Task: estimate the rev-vdW-DF2 result for IrCl(CO)3(ads) → Ir(CO)3(ads) + Cl(ads) on Si-terminated IrSi(011), axes b < a < c, at an I precoverage of 7.6 nm⁻² (lateral cell area: 1.57 nm²) (remark: the saddle has no imaginary mode on a rigid slab; the layer rearranges into a higher form than its reference, and a lower one may exist).
Answer: Ir-Cl distance in the transition state (breaking bond) 2.74 Å, net Bader charge on the adsorbate in the transition state -1.21 e and zero-point correction to the forward barrier -0.02 eV